Relaxed structures from a DFT study of P on Sb's site at the Ga core of the 30° Shockley partial in GaSb (F-43m)

They can include metastable forms and reference structures, such as a clean host or a free molecule. Learned potentials proposed many of the starting structures, and made any amorphous part.

The defect in the dipole's cell (Ga288PSb287), relaxed in r2SCAN:
576
Lattice="23.1983 -21.2788 1.0439 21.9976 21.2788 -0.9209 0 0 17.3492" pbc="T T T"
Sb 13.518 10.187 -0.388
Ga 31.078 11.06 -0.315
Sb 18.605 6.642 -0.197
Sb 26.131 6.622 -0.167
Ga 21.118 7.513 -0.164
Ga 28.626 7.502 -0.227
Sb 21.088 10.168 -0.175
Sb 28.594 10.153 -0.229
Ga 23.595 11.046 -0.171
Ga 16.042 11.063 -0.246
Sb 16.072 13.73 -0.214
Ga 26.095 14.587 -0.163
Ga 18.673 3.988 -0.127
Ga 26.202 3.97 -0.111
Sb 23.595 13.703 -0.13
Ga 18.598 14.598 -0.139
Sb 26.121 17.243 -0.082
Ga 23.833 0.431 0.049
Sb 18.661 17.254 -0.05
Ga 21.183 18.15 -0.022
Sb 14.02 -0.481 0.15
Ga 16.463 0.452 0.057
Ga 14.038 -3.145 0.305
Ga 29.065 -3.095 0.263
Sb 31.715 -7.471 0.433
Sb 34.276 -3.802 0.443
Ga 11.612 -6.83 0.501
Ga 34.24 -6.509 0.537
Sb 11.629 -4.216 0.509
Sb 9.081 -7.586 0.64
Ga 6.609 -3.133 0.774
Sb 6.648 -0.454 0.935
Ga 36.805 -2.811 1.002
Ga 4.21 0.481 1.049
Sb 44.601 -0.463 1.183
Ga 42.127 0.438 1.241
Sb 4.566 3.122 1.307
Ga 7.122 3.992 1.376
P 36.993 -0.385 1.466
Sb 7.18 6.654 1.479
Ga 37.315 4.082 1.621
Sb 37.354 6.71 1.658
Ga 9.717 7.508 1.691
Sb 12.36 3.047 1.831
Sb 34.863 3.169 1.793
Ga 32.364 7.557 1.792
Sb 32.344 10.196 1.825
Ga 12.258 11.109 1.751
Ga 14.866 3.98 1.948
Sb 14.811 6.64 1.862
Sb 29.888 6.633 1.931
Sb 17.311 10.184 1.936
Ga 27.343 11.036 1.949
Sb 10.367 -0.675 2.005
Ga 29.948 3.978 1.994
Sb 22.375 6.626 2.014
Ga 17.329 7.524 1.957
Ga 24.877 7.504 2.003
Sb 24.844 10.157 1.994
Ga 19.829 11.055 1.991
Sb 19.842 13.713 2.033
Sb 27.333 13.687 1.986
Sb 32.609 -0.428 2.104
Sb 19.942 3.094 2.066
Sb 27.465 3.087 2.059
Ga 22.445 3.972 2.075
Ga 22.353 14.596 2.051
Sb 22.403 17.252 2.141
Ga 24.909 18.151 2.115
Sb 25.137 -0.454 2.209
Ga 20.099 0.445 2.241
Ga 27.629 0.434 2.164
Ga 22.766 -17.266 2.35
Sb 17.611 -0.448 2.288
Ga 12.735 0.438 2.262
Sb 20.267 -18.177 2.384
Sb 22.832 -14.612 2.43
Ga 25.343 -13.724 2.441
Ga 22.831 -6.64 2.44
Sb 22.772 -3.986 2.37
Ga 17.755 -3.102 2.395
Ga 25.274 -3.106 2.373
Ga 17.851 -13.708 2.494
Sb 17.855 -11.059 2.521
Sb 25.37 -11.066 2.472
Ga 20.352 -10.176 2.473
Ga 27.885 -10.183 2.519
Sb 20.33 -7.523 2.456
Sb 27.882 -7.524 2.491
Ga 15.315 -6.663 2.537
Sb 15.274 -4.008 2.483
Sb 30.355 -3.975 2.474
Ga 32.862 -3.049 2.528
Ga 34.993 0.619 2.547
Ga 30.398 -6.633 2.574
Ga 10.338 -3.265 2.616
Sb 32.944 -11.088 2.684
Ga 12.851 -10.225 2.66
Sb 12.836 -7.582 2.694
Sb 35.479 -7.486 2.739
Ga 7.828 -6.717 2.827
Sb 7.843 -4.073 2.889
Ga 38.002 -6.617 2.969
Ga 8.109 0.453 2.995
Sb 38.069 -3.945 3.079
Ga 40.626 -3.124 3.175
Sb 3.046 -0.459 3.223
Ga 0.571 0.454 3.29
Sb 40.858 -0.469 3.373
Ga 38.355 0.328 3.378
Sb 8.431 3.07 3.531
Sb 38.522 3.04 3.701
Ga 36.11 7.556 3.849
Ga 10.998 3.888 3.923
Ga 33.64 4.128 3.95
Sb 10.995 6.58 3.892
Sb 13.517 10.19 3.95
Sb 33.599 6.744 3.96
Ga 13.515 7.509 4.004
Ga 31.097 11.049 4.019
Sb 31.211 3.089 4.143
Sb 18.597 6.635 4.142
Ga 28.637 7.515 4.107
Sb 28.6 10.166 4.107
Ga 16.035 11.083 4.086
Sb 16.051 13.755 4.117
Sb 16.15 3.093 4.161
Ga 18.665 3.978 4.215
Ga 26.207 3.969 4.223
Sb 26.142 6.624 4.168
Ga 21.111 7.51 4.175
Sb 21.087 10.167 4.162
Ga 23.595 11.049 4.167
Sb 23.604 13.707 4.206
Ga 18.583 14.601 4.203
Ga 26.109 14.594 4.173
Ga 31.329 0.412 4.278
Sb 23.715 3.087 4.253
Sb 18.642 17.257 4.306
Sb 26.157 17.253 4.252
Ga 21.158 18.154 4.323
Sb 28.846 -0.452 4.371
Sb 21.396 -0.448 4.395
Ga 16.294 0.447 4.427
Ga 23.884 0.436 4.37
Sb 23.996 -18.162 4.513
Ga 26.518 -17.261 4.528
Ga 21.51 -3.101 4.528
Sb 13.792 -0.476 4.544
Ga 19.005 -17.295 4.563
Sb 19.076 -14.631 4.641
Sb 26.593 -14.604 4.614
Ga 21.575 -13.733 4.607
Sb 21.597 -11.073 4.638
Ga 24.103 -10.185 4.637
Sb 24.09 -7.528 4.618
Ga 19.077 -6.645 4.626
Ga 26.602 -6.649 4.645
Sb 19.019 -3.992 4.561
Sb 26.548 -3.993 4.565
Ga 14.011 -3.126 4.646
Ga 29.056 -3.097 4.606
Ga 29.118 -13.723 4.681
Sb 29.156 -11.059 4.702
Ga 16.605 -10.185 4.701
Sb 16.584 -7.536 4.69
Sb 14.119 -11.09 4.796
Ga 31.682 -10.176 4.826
Sb 31.699 -7.5 4.769
Ga 11.549 -6.655 4.848
Sb 34.249 -3.882 4.767
Ga 34.219 -6.563 4.872
Sb 11.524 -3.984 4.863
Sb 9.075 -7.58 4.978
Ga 6.668 -3.145 5.105
Ga 34.942 0.666 5.098
Sb 6.912 -0.477 5.213
Ga 36.817 -3.088 5.266
Ga 4.41 0.452 5.34
Sb 44.481 -0.454 5.547
Ga 41.994 0.451 5.625
Sb 4.592 3.11 5.634
Sb 37.216 -0.478 5.662
Ga 7.135 3.981 5.695
Sb 7.189 6.646 5.804
Ga 37.345 4.029 5.896
Sb 34.879 3.159 6.043
Sb 37.367 6.673 5.983
Ga 9.722 7.502 6.022
Ga 12.255 11.103 6.092
Sb 12.32 3.029 6.188
Sb 14.797 6.625 6.205
Ga 32.365 7.552 6.165
Sb 32.345 10.193 6.178
Ga 14.846 3.957 6.293
Ga 29.943 3.98 6.293
Sb 22.377 6.626 6.349
Sb 29.885 6.634 6.268
Ga 17.317 7.518 6.292
Ga 24.879 7.503 6.335
Sb 17.303 10.182 6.266
Sb 24.842 10.156 6.331
Ga 19.825 11.05 6.327
Ga 27.341 11.031 6.289
Sb 27.327 13.682 6.33
Sb 32.781 -0.38 6.388
Sb 19.948 3.096 6.401
Sb 27.461 3.085 6.397
Ga 22.449 3.973 6.411
Sb 19.842 13.708 6.365
Ga 22.353 14.597 6.381
Ga 24.916 18.157 6.439
Ga 20.124 0.446 6.537
Ga 27.598 0.432 6.531
Sb 22.409 17.255 6.467
Sb 17.644 -0.453 6.558
Sb 25.113 -0.457 6.568
Sb 20.236 -18.166 6.725
Ga 22.748 -17.267 6.691
Sb 22.769 -3.988 6.712
Ga 17.758 -3.107 6.719
Ga 25.271 -3.108 6.713
Sb 22.823 -14.611 6.77
Ga 17.853 -13.714 6.823
Ga 25.334 -13.718 6.781
Sb 25.368 -11.06 6.81
Ga 20.352 -10.179 6.812
Sb 20.328 -7.525 6.799
Sb 27.888 -7.516 6.829
Ga 22.829 -6.643 6.78
Sb 15.277 -4.013 6.802
Sb 30.38 -3.956 6.806
Ga 32.895 -3.013 6.849
Ga 12.566 0.423 6.763
Sb 17.855 -11.064 6.859
Ga 27.886 -10.177 6.859
Ga 15.322 -6.667 6.861
Ga 30.408 -6.621 6.908
Sb 32.942 -11.097 7.022
Ga 12.851 -10.228 6.963
Sb 12.84 -7.588 6.96
Sb 35.471 -7.498 7.085
Ga 10.307 -3.261 7.142
Ga 7.821 -6.728 7.171
Ga 38.001 -6.647 7.343
Sb 7.818 -4.088 7.262
Sb 38.043 -3.987 7.46
Ga 40.587 -3.12 7.528
Sb 3.088 -0.45 7.48
Ga 7.933 0.478 7.502
Ga 0.607 0.457 7.562
Sb 10.287 -0.668 7.753
Sb 40.77 -0.458 7.806
Ga 38.29 0.477 7.944
Sb 8.39 3.09 7.888
Sb 38.506 3.136 8.079
Sb 10.983 6.584 8.236
Ga 36.115 7.547 8.173
Ga 10.975 3.898 8.273
Ga 33.65 3.983 8.272
Sb 33.633 6.644 8.291
Ga 13.507 7.507 8.344
Sb 13.515 10.185 8.289
Ga 28.628 7.5 8.446
Sb 28.595 10.152 8.444
Ga 16.041 11.06 8.431
Ga 31.08 11.056 8.354
Ga 31.424 0.472 8.533
Sb 16.169 3.091 8.496
Sb 31.179 3.114 8.471
Ga 18.671 3.992 8.548
Sb 18.602 6.648 8.478
Sb 26.132 6.621 8.506
Ga 21.116 7.515 8.511
Sb 21.085 10.17 8.5
Ga 23.592 11.048 8.504
Sb 16.068 13.723 8.466
Sb 23.59 13.705 8.545
Ga 18.592 14.597 8.538
Ga 26.092 14.588 8.512
Sb 23.711 3.083 8.592
Ga 26.205 3.968 8.56
Sb 26.118 17.245 8.593
Sb 18.655 17.254 8.631
Sb 21.346 -0.449 8.742
Sb 28.927 -0.448 8.677
Ga 23.838 0.431 8.716
Ga 16.461 0.452 8.733
Ga 21.177 18.154 8.656
Sb 24.002 -18.162 8.84
Sb 14.018 -0.481 8.825
Ga 19.012 -17.27 8.917
Ga 26.525 -17.265 8.852
Sb 26.597 -14.608 8.942
Ga 21.578 -13.725 8.948
Sb 19.005 -3.989 8.901
Sb 26.557 -3.986 8.9
Ga 21.498 -3.102 8.866
Ga 29.068 -3.097 8.936
Sb 19.077 -14.613 8.984
Ga 29.124 -13.735 9.01
Sb 21.602 -11.068 8.977
Sb 29.156 -11.067 9.038
Ga 16.594 -10.191 9.037
Ga 24.108 -10.181 8.976
Sb 16.568 -7.538 9.03
Sb 24.097 -7.524 8.955
Ga 19.062 -6.644 8.965
Ga 26.608 -6.643 8.981
Ga 14.038 -3.145 8.98
Sb 14.099 -11.079 9.129
Sb 31.692 -7.501 9.109
Sb 34.227 -3.875 9.111
Ga 31.68 -10.179 9.162
Ga 11.612 -6.831 9.177
Ga 34.21 -6.56 9.213
Sb 11.629 -4.217 9.185
Sb 9.082 -7.59 9.312
Ga 6.607 -3.132 9.449
Ga 36.771 -3.038 9.624
Sb 6.638 -0.453 9.611
Ga 4.198 0.48 9.724
Sb 44.587 -0.459 9.866
Ga 42.112 0.448 9.936
Sb 4.56 3.121 9.982
Sb 36.947 -0.396 10.103
Ga 7.117 3.989 10.051
Sb 7.177 6.651 10.154
Ga 37.314 4.045 10.295
Sb 37.356 6.684 10.331
Ga 9.714 7.503 10.367
Ga 12.254 11.103 10.43
Sb 12.359 3.047 10.506
Sb 34.83 3.208 10.488
Sb 14.81 6.641 10.539
Ga 32.367 7.554 10.459
Sb 32.346 10.194 10.494
Ga 14.866 3.981 10.624
Sb 29.891 6.631 10.604
Ga 17.327 7.527 10.635
Sb 17.307 10.189 10.618
Ga 27.343 11.034 10.622
Sb 10.364 -0.674 10.679
Sb 19.943 3.095 10.739
Sb 27.465 3.086 10.732
Ga 22.446 3.971 10.748
Ga 29.95 3.976 10.667
Sb 22.375 6.625 10.687
Ga 24.878 7.502 10.676
Sb 24.844 10.156 10.667
Ga 19.827 11.056 10.668
Sb 19.838 13.714 10.711
Sb 27.333 13.686 10.658
Ga 22.349 14.598 10.726
Sb 32.525 -0.437 10.796
Ga 27.628 0.432 10.828
Sb 22.399 17.256 10.818
Ga 24.906 18.152 10.791
Sb 25.135 -0.455 10.878
Ga 12.733 0.439 10.937
Ga 20.101 0.445 10.913
Ga 22.76 -17.267 11.027
Sb 22.772 -3.987 11.044
Ga 25.275 -3.107 11.047
Sb 17.613 -0.449 10.961
Sb 20.256 -18.166 11.061
Sb 22.83 -14.612 11.106
Ga 25.341 -13.725 11.116
Sb 25.368 -11.067 11.148
Ga 20.351 -10.178 11.148
Sb 20.33 -7.525 11.13
Ga 22.831 -6.641 11.114
Ga 17.755 -3.103 11.069
Ga 17.848 -13.712 11.17
Sb 17.853 -11.062 11.195
Ga 27.883 -10.186 11.194
Sb 27.877 -7.527 11.168
Ga 15.316 -6.665 11.21
Sb 15.274 -4.01 11.157
Sb 30.353 -3.978 11.151
Ga 32.862 -3.053 11.208
Ga 12.855 -10.234 11.334
Ga 30.393 -6.638 11.251
Ga 10.337 -3.264 11.29
Ga 34.815 0.698 11.338
Sb 32.94 -11.095 11.361
Sb 12.839 -7.589 11.368
Sb 35.476 -7.496 11.419
Ga 7.828 -6.72 11.499
Sb 7.843 -4.075 11.561
Ga 38.007 -6.645 11.67
Ga 8.106 0.454 11.668
Sb 38.058 -3.985 11.772
Ga 40.609 -3.129 11.855
Sb 3.036 -0.458 11.902
Ga 0.557 0.454 11.977
Sb 40.879 -0.476 12.092
Ga 38.415 0.392 12.235
Sb 8.43 3.07 12.205
Sb 38.534 3.083 12.415
Ga 36.117 7.542 12.525
Ga 10.998 3.888 12.598
Ga 33.622 4.169 12.642
Sb 10.995 6.58 12.569
Sb 33.591 6.774 12.646
Sb 13.517 10.191 12.629
Ga 13.515 7.509 12.681
Ga 31.098 11.046 12.691
Sb 16.152 3.092 12.835
Sb 31.206 3.091 12.821
Sb 18.599 6.634 12.817
Sb 26.144 6.623 12.841
Ga 21.112 7.509 12.849
Ga 28.638 7.513 12.78
Sb 21.088 10.166 12.835
Sb 28.601 10.164 12.78
Ga 23.596 11.048 12.84
Ga 16.036 11.083 12.777
Sb 16.051 13.755 12.821
Ga 26.11 14.593 12.846
Sb 23.716 3.087 12.927
Ga 18.666 3.977 12.889
Ga 26.208 3.967 12.898
Sb 23.605 13.706 12.878
Ga 18.582 14.602 12.884
Sb 26.158 17.252 12.925
Ga 23.886 0.436 13.043
Ga 31.27 0.412 12.967
Sb 18.637 17.259 12.984
Ga 21.155 18.155 13.002
Sb 28.804 -0.456 13.057
Sb 21.398 -0.449 13.069
Ga 16.295 0.447 13.1
Sb 23.99 -18.162 13.191
Ga 26.514 -17.262 13.204
Sb 19.02 -3.992 13.236
Sb 26.546 -3.995 13.241
Ga 21.511 -3.102 13.202
Sb 13.793 -0.476 13.218
Ga 19.016 -17.275 13.251
Sb 19.081 -14.617 13.321
Sb 26.592 -14.605 13.29
Ga 21.581 -13.726 13.284
Sb 21.599 -11.068 13.314
Ga 24.105 -10.183 13.313
Sb 24.089 -7.527 13.293
Ga 19.077 -6.646 13.301
Ga 26.6 -6.65 13.321
Ga 14.011 -3.127 13.32
Ga 29.053 -3.099 13.283
Ga 29.116 -13.723 13.356
Sb 29.156 -11.059 13.378
Ga 16.606 -10.186 13.376
Sb 16.584 -7.537 13.365
Sb 31.698 -7.497 13.445
Sb 14.123 -11.1 13.471
Ga 31.681 -10.174 13.501
Ga 11.55 -6.656 13.52
Ga 34.217 -6.556 13.547
Sb 11.524 -3.985 13.535
Sb 34.245 -3.873 13.45
Sb 9.075 -7.583 13.65
Ga 6.67 -3.146 13.779
Ga 36.808 -3.064 13.949
Sb 6.914 -0.478 13.886
Ga 34.892 0.696 13.85
Ga 4.415 0.453 14.013
Sb 44.48 -0.455 14.249
Ga 41.989 0.448 14.34
Sb 4.594 3.112 14.308
Sb 37.159 -0.455 14.447
Ga 7.136 3.984 14.369
Sb 7.192 6.65 14.479
Ga 37.342 4.032 14.611
Sb 34.863 3.198 14.733
Sb 37.368 6.675 14.674
Ga 9.724 7.508 14.698
Ga 12.257 11.115 14.769
Sb 12.321 3.028 14.863
Sb 14.799 6.623 14.88
Sb 29.882 6.636 14.946
Ga 32.357 7.566 14.853
Sb 17.308 10.175 14.946
Sb 32.342 10.204 14.858
Ga 14.847 3.956 14.968
Ga 29.941 3.981 14.973
Sb 22.379 6.625 15.023
Ga 17.32 7.513 14.969
Ga 24.881 7.502 15.009
Sb 24.843 10.155 15.004
Ga 19.828 11.048 15.002
Ga 27.342 11.03 14.962
Sb 19.847 13.705 15.04
Sb 27.328 13.68 15.003
Sb 32.733 -0.372 15.07
Sb 19.949 3.094 15.075
Sb 27.458 3.087 15.076
Ga 22.45 3.972 15.085
Ga 22.358 14.593 15.055
Sb 22.413 17.251 15.139
Ga 24.919 18.156 15.113
Sb 17.646 -0.453 15.232
Ga 20.126 0.444 15.211
Ga 27.582 0.434 15.222
Sb 25.102 -0.457 15.25
Sb 20.235 -18.168 15.41
Ga 22.747 -17.267 15.373
Sb 22.823 -14.611 15.447
Sb 22.767 -3.989 15.387
Ga 17.758 -3.107 15.393
Ga 25.268 -3.108 15.389
Ga 12.569 0.422 15.438
Ga 17.853 -13.712 15.505
Ga 25.335 -13.716 15.458
Sb 17.854 -11.062 15.537
Sb 25.37 -11.059 15.486
Ga 20.351 -10.179 15.489
Ga 27.888 -10.175 15.535
Sb 20.327 -7.525 15.475
Sb 27.891 -7.513 15.505
Ga 15.322 -6.667 15.536
Ga 22.827 -6.643 15.456
Sb 15.277 -4.013 15.476
Sb 30.382 -3.95 15.484
Ga 32.896 -2.998 15.535
Ga 12.851 -10.227 15.634
Sb 12.84 -7.587 15.632
Ga 30.41 -6.615 15.585
Sb 32.946 -11.088 15.697
Sb 35.476 -7.481 15.76
Ga 7.822 -6.729 15.844
Ga 10.308 -3.261 15.815
Sb 7.819 -4.089 15.935
Ga 37.993 -6.601 16.038
Sb 38.026 -3.921 16.171
Ga 40.584 -3.107 16.205
Sb 3.105 -0.452 16.155
Ga 0.63 0.457 16.24
Ga 7.937 0.479 16.175
Sb 10.29 -0.668 16.427
Sb 40.704 -0.447 16.513
Sb 8.393 3.092 16.561
Ga 38.166 0.414 16.819
Sb 38.481 3.092 16.793
Ga 10.976 3.899 16.947
Sb 10.985 6.586 16.909
Ga 36.108 7.563 16.852
Ga 33.648 3.995 16.963
Sb 33.629 6.654 16.976
Ga 13.509 7.508 17.017
Ga 31.419 0.472 17.231
Sb 16.17 3.09 17.171
Sb 31.179 3.115 17.151
Sb 23.709 3.084 17.268
Sb 21.342 -0.449 17.421
Sb 28.923 -0.446 17.363
Sb 24.011 -18.16 17.516
Ga 26.532 -17.26 17.527
Ga 21.498 -3.102 17.542
Ga 18.994 -17.297 17.603
Sb 26.603 -14.602 17.617
Ga 21.57 -13.734 17.624
Sb 24.096 -7.526 17.63
Ga 19.062 -6.643 17.641
Sb 19.004 -3.988 17.576
Sb 26.555 -3.986 17.575
Sb 19.067 -14.631 17.662
Ga 29.131 -13.725 17.686
Sb 21.598 -11.074 17.652
Sb 29.167 -11.055 17.712
Ga 16.594 -10.188 17.713
Ga 24.105 -10.184 17.651
Sb 16.568 -7.535 17.706
Ga 26.607 -6.643 17.656
Sb 14.096 -11.067 17.804
Ga 31.693 -10.157 17.836
